Computed values

According to TASK, O on C's site with added H near the interface of nitrided SiO2 on the polar faces of 4H-SiC (6.8 Å into the 4H-SiC from interface 1, the Si face, (0001), of 4H-SiC against nitrided SiO2) (remark: one site in one model; a metastable level in HSE06; the passivant doesn't stay bonded at the defect; the same calculation in HSE06 missed its lab check) has a thermodynamic transition level ε(+3/+2) relative to the 4H-SiC valence band maximum of 1.36 eV.